Computed values

Calculations on Ga3Co2Ir (space group No. 123) with PET-OMat-S (machine-learned potential) yield an atomic volume of 13 Å³/atom.

Calculations on CdZn3S3Se (space group Cm) with PBE+D3(BJ) (remark: doubtful: it includes the strain energy of another functional's geometry) yield a formation enthalpy of -0.8 eV atom⁻¹.

With PBE+D3(BJ), we obtain for the point defect As_Te in ordered In0.25Ga0.75Te0.25Se0.75 (space group No. 156) (1 in 4) a cell length a of 3.850 Å, a length of lattice vector c of 16.49 Å, an average bond length at the dopant site (3 nearest neighbors) of 2.626 Å and a change in cell volume per atom of -2.085 %.

Calculations on SnPbRbCsCl6 (space group No. 10) with PBE (remark: doubtful: it includes the strain energy of another functional's geometry) yield a formation enthalpy of -1.5 eV atom⁻¹.